{"compound": "InBi2Se4Cl", "space_group": "C2/m", "method": "DFT-PBEsol", "average distance d_avg from Se to the 3 nearest atoms [Å]": 2.784}
{"compound": "Sc2HgSe4", "space_group": "P-42m", "method": "DFT-HSE06", "ΔHf [eV per atom]": -1.26}
{"compound": "Ti4InAl", "space_group": "P-6m2", "method": "LAK", "V/N [Å3/atom]": 18.1}
{"compound": "InAg", "space_group": "P-1", "method": "DFT-r2SCAN", "remark": "doubtful", "average Fermi velocity [10⁵ m/s]": 10.11}
{"compound": "Ca2BaAs2", "space_group": "P-3m1", "method": "DFT-HSE06", "calculated band gap Eg [eV]": 2.07}
{"compound": "PdPtCo2Si2", "space_group": "P4mm", "system": "+0.75% axial strain in the [110] direction", "method": "DFT-PBEsol", "lowest zone-centre optic mode frequency (negative when imaginary) [cm⁻¹]": 99.51}
{"compound": "TiBr2", "space_group": "R3m", "method": "r²SCAN+D3(BJ)", "V/N [Å3/atom]": 22.6}
{"compound": "ordered BeAs0.5P3.5", "space_group": "P1", "method": "TM", "directional harmonic mean hole mass ⟨1/mh*⟩⁻¹ [m_e]": 0.412}